Computed values

At the PBE+D3(BJ) level, TaTiSe4 in P-6m2 shows a lowest optical phonon at the zone centre (negative if imaginary) of 31.93 cm⁻¹. At the PBE level, SbAuNiSn in P3m1 shows a lowest optical phonon at the zone centre (negative if imaginary) of 70.98 cm⁻¹.